Simulation summary

the gas-phase reaction Al(acac)(CH3)2 → Al(acac)(CH3) + CH3, acac: acetylacetonate by optB88-vdW//PBE0-D3(BJ) (remark: not checked against measurements) => reaction enthalpy at 298 K 318.2 kJ/mol
Ru(cymene)(chd) adsorbed on Ru(0001) precovered with 5.7 NH per nm², 1.59 nm² cell, chd: 1,3-cyclohexadiene, cymene: p-cymene by rev-vdW-DF2 (remark: this method missed its lab check on clean surfaces) => adsorption energy (negative if bound) -1.11 eV
hydroxylated monoclinic HfO2(-111), with 2.3 terminal OH and 2.3 bridging OH per nm², reaction O-H* + HfI4 → O-HfI3* + HI (first ligand exchange), 1.31 nm² cell by rev-vdW-DF2//r2SCAN+rVV10 (remark: r2SCAN+rVV10 missed its lab check on barriers; a higher saddle may lie on the way; a lower path may exist; other bonds change too) => activation barrier (from the adsorbed state) 1.00 eV, overall barrier (largest rise from any state to a later one, desorption included) 1.08 eV
amorphous InGaZnO4 (cooled at 3 K/ps), In atom (neighbours O at 2.08, 2.08, 2.15 and 2.20 Å; H at 1.82 Å; nearest metal In at 3.17 Å; 1.82 Å from the defect) at interstitial H (charge -1; as H on metal; nearest metals In at 1.8 Å, Ga at 2.7 Å, Zn at 2.9 Å, Ga at 2.9 Å and In at 2.9 Å) by DFT-r2SCAN (remark: such values missed their lab check, which had only other elements; a learned potential made the glass; usually not the lowest form at this charge; includes a lasting rearrangement of the glass) => quadrupole coupling C_Q of ¹¹⁵In 223 MHz, field-gradient asymmetry η 0.85
Zr(NMe2)4 adsorbed on fluorinated β-Ga2O3(010), with 2.9 terminal F and 8.7 bridging F per nm², 0.73 intact molecules per nm² by ωB97M-V//r2SCAN+rVV10 (remark: not checked against measurements; the surface is metastable, as it has a lower form; a bond of the surface opens) => adsorption energy (negative if bound) -4.16 eV
gas-phase electron-impact dissociative ionization MoOClI + e⁻ → I⁺ + MoOCl + 2e⁻ by ωB97M-V//ωB97X-D3(BJ) (remark: not checked against measurements; includes a large, rough spin-orbit shift) => thermochemical threshold energy at 0 K 13.31 eV
H-Si(110) surface with each top Si atom singly terminated, etch step (*Si)SiF3 + H2O(g) → *SiH + SiF3(OH)(g) (H2O breaking the last Si-Si back bond; once the site has reacted with 2 HF), cell area 1.25 nm² by r2SCAN+rVV10 (remark: its k-points omit Γ, so the gap may be too wide; may include the relief of strain in an etched pit) => highest occupied level of the slab (after the step, with any gaseous product gone, relative to vacuum) -5.35 eV, lowest unoccupied level of the slab (after the step, with any gaseous product gone, relative to vacuum) -3.23 eV
bare RuAl(110) surface, C atom (bonded to 3 H and C) of intact adsorbed Pt(MeCp)Me3, adsorbed at a surface density of 1.00 × 10¹⁴ per cm² by r2SCAN on r2SCAN+rVV10 geometries (remark: partly dissociated, with a bond stretched by over 18%; at best metastable, as a reacted form is lower) => Bader charge of C (ground state) -0.03 e, Bader charge of C (with the core hole, counting its charge) -1.11 e, adsorbate's gain of Bader electrons with the core hole (which overstates the charge transfer) 0.64
H2Se adsorbed on the clean W(110) surface, coverage 0.88 per nm², reacted: split into Se (on W) and 2 × H (on W), 2 Se-H bonds opened by rev-vdW-DF2 (remark: the same calculation in r2SCAN+rVV10 missed its lab check; other products may be lower) => reactive adsorption energy from the gas (negative if exothermic) -4.89 eV
wurtzite AlN [P63mc], C on N's site, charge +1, spin 1, about C1 symmetry, nucleus: Al with 3 N at 1.84 to 1.87 Å and 1 C at 2.04 Å, 2.04 Å from the atom with the most spin by PBEsol on HSE06 geometries (remark: the isotropic part lacks core polarization) => isotropic ²⁷Al hyperfine coupling a -4.57 MHz, axial ²⁷Al hyperfine coupling b (A∥ = a + 2b) 5.56 MHz
Zn_Hf near the a-HfO2/a-InGaZn4O7 interface, 1.0 Å from interface 1 in a-HfO2, coordinated by 5 O by DFT-HSE06 (remark: one site in one model) => net spin moment (charge state +2) 0.00 μB, length of the Zn atom's shortest bond, to O (charge state +2) 1.924 Å, intrinsic atomic orbital (IAO) charge of the Zn atom (charge state +2) 1.48 e
CaF2 (calcium fluoride) [Fm-3m, #225], tungsten at an interstitial site (W_i) by DD-RSH-CAM (remark: a lower state may be missing; spin-orbit coupling matters here, and is left out; less sure for a partly filled d or f shell; the host's gap may be too wide; this method missed its lab check) => transition level above valence band (+1/0) 10.72 eV, transition level below conduction band (+1/0) 2.62 eV
Mn substituting for one Mo atom in the outermost plane of stepped Mo(321) by r2SCAN+rVV10 on rescaled rev-vdW-DF2 geometries (remark: the same calculation in rev-vdW-DF2 missed its lab check on pure metals; reference state: its moment differs between functionals, so its structure may too) => segregation energy (from the like site 4.0 Å deep, negative if this site is favored) -0.86 eV
gaseous TaCl4(CO), name: carbonyltetrachlorotantalum by ωB97M-V//ωB97X-D3(BJ) (remark: not checked against measurements) => adiabatic ionization energy 7.35 eV
gas-phase dissociation SnCl3(NEt2)⁻ → SnCl2(NEt2)⁻ + Cl by ωB97M-V//ωB97X-D3(BJ) (remark: not checked against measurements) => dissociation energy at 0 K 2.16 eV
Pd2Si (palladium silicide) [P-62m, #189], 0.2 at% Pd above stoichiometry by PBEsol + transition-state theory with r2SCAN vibrations (remark: the same calculation in r2SCAN missed its lab check on diffusion in compounds; the vibrations may not be converged with the k-points; the crystal distorts easily, so it may depend on the cell; may be far off, as the crystal is nearly unstable; a lower path may exist) => log10 of the net-transport (not tracer) diffusivity of Pd in cm²/s at 100 °C (in the basal plane) -13.3, log10 of the net-transport (not tracer) diffusivity of Pd in cm²/s at 300 °C (in the basal plane) -10.9, log10 of the net-transport (not tracer) diffusivity of Pd in cm²/s at 400 °C (in the basal plane) -10.2
B-doped layered hexagonal AlN (16.7% of cation sites, layers held flat), pinned to the wurtzite polymorph's (0001) surface mesh, biaxial in-plane strain of -3%, cation disorder from a single Al40B8N48 SQS by r2SCAN+rVV10 => volume per cation site 19.52 Å³, c/a ratio 1.797, mean in-plane stress (positive if tensile) -27.2 GPa
gaseous Sc(MeCp), name: (methylcyclopentadienyl)scandium by ωB97M-V//ωB97X-D3(BJ) => Sc 4s share of the orbital emptied by vertical ionization 86 %, share of the orbital emptied by vertical ionization that lies outside the free atoms' occupied shells 10 %, root-mean-square radius of the orbital emptied by vertical ionization 2.1 Å
amorphous InZnO_x (In/Zn = 1/2), O atom (bonded to 3 In and 1 Zn; 3.31 Å from the defect) at interstitial H (charge +1; as a hydroxyl; nearest metals Zn at 2.5 Å, Zn at 2.6 Å, In at 2.6 Å, In at 2.6 Å and Zn at 2.8 Å) by DFT-r2SCAN (remark: such values missed their lab check; a learned potential made the glass) => quadrupole coupling C_Q of ¹⁷O 2.06 MHz, field-gradient asymmetry η 0.67
amorphous form of In2O3, O atom (bonded to 4 In at 2.10 to 2.26 Å), sample 2, generated by quenching, no defect introduced by HSE06 on r2SCAN geometries (remark: such values missed their lab check; a learned potential made the glass) => quadrupole coupling C_Q of ¹⁷O -2.33 MHz
atomic C on the mixed Co/Si-terminated CoSi2(110) surface by rev-vdW-DF2 => shortest bond from adsorbate C to surface Si 1.81 Å, shortest bond from adsorbate C to surface Co 1.92 Å
gas-phase reaction CH3CH2SH + SiF(OSiH3)3 → HF + Si(OSiH3)3(SCH2CH3), second reactant: a molecular model of a fluoride; surface modeled: silica by PW6B95-D3(BJ)//ωB97X-D3(BJ) (remark: not checked against measurements) => activation enthalpy at 298 K (from separated reactants, singlet path) 149.3 kJ/mol
aqueous-phase Zr–O bond scission in the ZrO2 cluster model Zr(OH)3-OZr(OH)3 by HO2⁻ without O–O cleavage in the anion, plus 3 explicit H2O, etchant conc. 1 M, route beginning with attachment of the incoming group to the metal by PBE0-D3(BJ)/SMD//B3LYP-D4 (remark: this method missed its lab check; includes the metal's uptake of water; the metal may hold too few waters; forms with a further bridge, which can be much lower, were left out) => Gibbs energy of the reactant complex relative to the separated reactants (25 °C) -56.8 kJ/mol, Gibbs energy of the first intermediate relative to the separated reactants (with the bond whole and a new group other than water on the metal, 25 °C) -65.2 kJ/mol, Gibbs energy of the second transition state relative to the separated reactants (H transfer, 25 °C) -63.3 kJ/mol, Gibbs energy of the second intermediate relative to the separated reactants (with the bond whole and a new group other than water on the metal, 25 °C) -73.5 kJ/mol, Gibbs energy of the third transition state relative to the separated reactants (Zr-O forms and H transfer, 25 °C) -56.5 kJ/mol, Gibbs energy of the third intermediate relative to the separated reactants (with the bond whole and a new group other than water on the metal, 25 °C) -90.7 kJ/mol
beta-silicon nitride, defect pair of a carbon-on-silicon substitution and a carbon-on-silicon substitution (C_Si–C_Si), charge -2, atom: N with 2 Si at 1.62 Å, 2.7 Å from the defect by DFT-r2SCAN => Bader charge of N (ground state) -2.22 e, change in the Bader charge of N (from the perfect crystal) 0.09 e